Formula  Space group  Case  Method  Remark  Result
bare alpha-Al2O3 (0001)  -  surface O atom (bonded to 5 Al; 2.2 Å below the adsorbate-free surface's top heavy atom; one of 2 alike) beside the adsorbed product of the step HfCl4 → HfCl3* + Cl*, adsorbed at an areal density of 0.73/nm²  r2SCAN ΔSCF on r2SCAN+rVV10 geometries  its lab check passed, but had no case like this; the product may have lower forms  core-level O 1s binding energy (from the vacuum level of the adsorbate-free surface, calibrated to one measured line) 535.89 eV; core-level O 1s binding-energy shift (relative to the substrate's own line) 0.56 eV; initial-state part of the O 1s shift (relative to the substrate's own line) 0.62 eV; final-state (screening) part of the O 1s shift (relative to the substrate's own line) -0.06 eV
SiH3SiH2SiH2 adsorbed on Ni/Si-terminated NiSi(111)  -  -  rev-vdW-DF2  this method missed its lab check  formation energy (against SiH4(g) and H2(g)) -1.06 eV
FeSi-type RuSi  P213  Ge on Si's site  r2SCAN  -  Bader charge of the Ge atom (defect charge 0) 0.32 e
the gas-phase silylation Ru(CH3)Cp(CO)2 + Si2H6 → Ru(SiH3)Cp(CO)2 + SiH3CH3  -  -  ωB97M-V//ωB97X-D3(BJ)  -  Eckart tunneling factor at the highest transition state (100 °C) 1; Eckart tunneling factor at the highest transition state (200 °C) 1; Eckart tunneling factor at the highest transition state (300 °C) 1; Eckart tunneling factor at the highest transition state (400 °C) 1
gas-phase dissociation HfCl2(OMe)⁻ → HfCl(OMe) + Cl⁻  -  -  ωB97M-V//ωB97X-D3(BJ)  not checked against measurements; the spin-orbit correction may lower a closed shell slightly too much  dissociation energy at 0 K 2.38 eV
gas-phase reaction WOF4(NCMe) → WOF4 + MeCN  -  NCMe: acetonitrile  PBE0-D3(BJ)  this method missed its lab check  bond dissociation enthalpy at 298 K 70.3 kJ/mol; reaction entropy at 298 K and 1 bar 121 J/(mol K)
an isolated pair of neutral Ge and Mo atoms  -  lowest electronic state found, positive if the Mo end is positive  scalar-relativistic r2SCAN  -  dipole moment (2.2 Å apart) 2.04 D
AlMe2(OiPr) adsorbed on Mo(110), with half a layer of O in threefold hollows (2×1)  -  coverage 0.89 per nm², reacted: split into AlC4H10O (on Mo and O) and CH3 (on Mo), 1 Al-C bond opened  r2SCAN+rVV10  not checked against measurements; counts from the monomer, though the vapour can be largely dimers; other products may be lower  reactive adsorption energy from the gas (negative if exothermic) -3.25 eV
reaction NiCp(NO)* + O* → Ni(cyclo[CCHCHCHCH])(NO)* + OH* on Ni(111)  -  -  harmonic transition-state theory on rev-vdW-DF2  this method missed its lab check on barriers  log10 of the forward rate constant in s⁻¹ (200 °C, per site at unit coverages) 1.5; log10 of the forward rate constant in s⁻¹ (300 °C, per site at unit coverages) 3.4; log10 of the forward rate constant in s⁻¹ (400 °C, per site at unit coverages) 4.8
clean Ru(0001)  -  C atom (in C14H17Ru; bonded to 2 H and C, and to 2 Ru of the surface) of the adsorbed product of the step Ru(EtCp)2 → C14H17Ru* + H* (Ru(EtCp)2 dissociates at a C-H bond of an ethyl's CH3), adsorbed at an areal density of 0.99/nm²  r2SCAN ΔSCF on r2SCAN+rVV10 geometries  not checked against measurements; the product may have lower forms  core-level C 1s binding-energy shift (relative to C bonded to H, 2 C and Ru in gaseous Ru(EtCp)2, 1.43, 1.43 and 2.18 Å from its heavy neighbours, after adding the adsorbate-free surface's work function) -0.47 eV; initial-state part of the C 1s shift (relative to C bonded to H, 2 C and Ru in gaseous Ru(EtCp)2, 1.43, 1.43 and 2.18 Å from its heavy neighbours, after adding the adsorbate-free surface's work function) 2.05 eV; final-state (screening) part of the C 1s shift (relative to C bonded to H, 2 C and Ru in gaseous Ru(EtCp)2, 1.43, 1.43 and 2.18 Å from its heavy neighbours, after adding the adsorbate-free surface's work function) -2.52 eV
In4AsP3  #215  molybdenum interstitial, ordered alloy, chemical potentials referenced to the elemental phases  HSE06  a lower state may be missing; a hybrid suits this metal reservoir poorly; not checked against measurements  formation energy with Fermi level at valence band top (charge 0) 3.98 eV
diffusion of the Si self-interstitial in bulk NiSi2  -  -  r2SCAN  this method missed its lab check; the defect's lowest form includes an antisite, and might come apart  migration barrier 1.13 eV
gaseous MoCl3(OtBu)  -  name: (tert-butoxo)trichloromolybdenum  B2GP-PLYP-D3(BJ)//ωB97X-D3(BJ)  not checked against measurements  vertical ionization energy 7.85 eV; adiabatic ionization energy 7.50 eV; vertical electron affinity 1.18 eV; adiabatic electron affinity 2.11 eV; anion vertical detachment energy 2.92 eV
O vacancy that has trapped two H in amorphous In–Zn oxide of composition In:Zn = 1:2  -  -  r2SCAN  a learned potential made the glass; not checked against measurements  standard deviation over sites of the lowest single-hop barrier (charge 0, H moves among the metals) 0.35 eV
the reaction HCl* → Cl* + H* on Al/Sc-terminated Al3Sc(111)  -  -  optB88-vdW//rev-vdW-DF2  the same calculation in rev-vdW-DF2 missed its lab check; the path may rise further; probably too high; only an estimate, as no saddle converged  activation barrier from the adsorbed reactant 0.00 eV; energy of the transition state relative to the gas-phase reactant -0.38 eV
polar orthorhombic (Pca21) HfO2 with Ba on 3.12% of the cation sites and compensating vacancies on 1.56% of the O sites  -  film orientation (001), biaxial strain 0%, one Hf31BaO63 SQS, switching path: uniform, polar ↔ spacer layer swap  r2SCAN  not checked against measurements  switching barrier 48.8 meV per formula unit; energy of the reversed state relative to the start, with the dopants left in place 27.4 meV per formula unit; spontaneous polarization (half the charge switched along c) 47.2 μC/cm²
gas-phase reaction MoOF4 + Si(NH2)4 → MoO(NH2)F3 + SiF(NH2)3  -  second reactant: a molecular model of an amino group; surface modeled: silicon nitride  ωB97X-D3(BJ)  -  activation entropy at 298 K and 1 bar (from separated reactants, singlet path) -170.1 J/(mol K); zero-point contribution to the activation enthalpy (from separated reactants, singlet path) 5.5 kJ/mol
gas-phase reaction Ru(iPr-amd)3 + H2O → Ru(OH)(iPr-amd)2 + HiPr-amd  -  iPr-amd: N,N'-diisopropylacetamidinato  transition-state theory on PBE0-D3(BJ)  not checked against measurements; the saddle lies below the separated products; the barrier from the reactants' complex may be much higher  log10 of the rate per molecule in s⁻¹ under 100 Pa of the co-reactant (200 °C) -5.6; log10 of the rate per molecule in s⁻¹ under 100 Pa of the co-reactant (300 °C) -4.3; log10 of the rate per molecule in s⁻¹ under 100 Pa of the co-reactant (400 °C) -3.3
amorphous Si3N4 with 4.3 NH2 and 4.3 NH per nm²  -  reaction N-H* + Ru(dmbd)(CO)3 → N-Ru(CO)3(dmbd·H)* (Ru(dmbd)(CO)3 = tricarbonyl(2,3-dimethylbutadiene)ruthenium), 1.16 nm² cell, gas at 10 Pa  transition-state theory on r2SCAN+rVV10  this method missed its lab check on sticking probabilities; a lower path may exist; its edge-sharing tetrahedra may be unusually reactive; one patch of a glass that a learned potential made; the product can fall back, so it assumes a further step that takes 1 s; the slab has a lower form; with estimated vibrations  log10 of the net rate per site in s⁻¹, ignoring competing reactions (150 °C) -19.9; log10 of the net rate per site in s⁻¹, ignoring competing reactions (250 °C) -18.7; log10 of the net rate per site in s⁻¹, ignoring competing reactions (350 °C) -17.8; log10 of the net rate per site in s⁻¹, ignoring competing reactions (450 °C) -17.2
conversion of HF + Sn(OH)2(CH3)(OSn(OH)3) to Sn(OH)3(CH3) + SnF(OH)3 in water  -  pure water as a continuum only, non-dissociated solutes at 1 mol/L  ωB97M-V/SMD//B3LYP-D4  checked against only a few measurements; the continuum hydrates HF too weakly  Gibbs energy of reaction at 25 °C -31.3 kJ/mol; electronic energy of reaction -9.3 kJ/mol
gas-phase dissociative electron attachment e⁻ + InMe2(O2CH) → InMe2 + O2CH⁻  -  -  CCSD(T)//ωB97X-D3(BJ)  not checked against measurements  thermochemical threshold energy at 0 K 1.28 eV
amorphous InGaZnO4 (cooled at 3 K/ps)  -  O vacancy holding two H (charge +1; as H2; the missing O was bonded to 1 In, 1 Ga and 1 Zn; nearest metals In at 2.1 Å, Zn at 2.4 Å, Zn at 2.9 Å, Ga at 3.0 Å and Ga at 3.2 Å)  HSE06 on r2SCAN geometries  not checked against measurements; a learned potential made the glass; it may ionize in a larger cell; this form is never the stable one in HSE06  standard deviation of the whole ESR pattern from In, Ga and H hyperfine splittings 711.6 mT; standard deviation of the whole ESR pattern from In, Ga and H hyperfine splittings (without the nucleus that adds most) 7.3 mT; participation ratio of the spin (as a share of a cell of about 170 atoms) 0.021
Mo_4 cluster on α-cristobalite SiO2(101) (2.4 OSiMe3/nm², 2.4 OH/nm²)  -  minimum-energy configuration found, non-reacted with the surface  PBEsol  the same calculation in r2SCAN+rVV10 missed its lab check; an atom lies within the surface; may include a change of the surface itself; rests on an intact structure that is metastable against reacting with the surface; the program warned about an electronic state  energy to detach one atom as an isolated adatom 5.05 eV
polar orthorhombic (Pca21) Hf0.5Zr0.5O2 with Lu on 6.25% of the cation sites and compensating vacancies on 1.56% of the O sites  -  biaxially strained (0%) (001) film, one Hf15Zr15Lu2O63 special quasi-random supercell, monodomain state, direction 1 the long axis and direction 3 the polar axis, with P measured from fluorite  LDA  not checked against measurements  elastic constant C44 85 GPa; elastic constant C55 87 GPa; elastic constant C66 123 GPa